crystal; symmetry; theory; remark; result
trigonal FeMoCl6; P-31c; r²SCAN+U+rVV10; the magnetic order is undecided; net magnetization 0.00 μB per atom
triclinic AgBiF9; P1; r2SCAN; -; "largest atom-resolved magnetic moment 0.49 μB; magnetisation μ0M 0.00 T; energy change from FM to the most stable non-FM ordering -1 meV per magnetic atom"
CaCu5-type GdCu5; -; PBE; -; "largest atom-resolved magnetic moment 6.95 μB; magnetisation μ0M 0.00 T; magnitude of the spin polarization at the Fermi level 0.0 %; energy change from FM to the most stable non-FM ordering -2 meV per magnetic atom"
InAl3Te6; Cm; r2SCAN; -; "mass density 4.12 g/cc; atomization energy per atom 3.19 eV per atom"